Calculated properties

crystal, symmetry, case, functional, ionization energy [eV]
wurtzite InN, P63mc, "(11-20) surface, 3.6 Å film", HSEsol, 6.13
Sb2Te3, -, freestanding sheet, PBE+D3, 5.04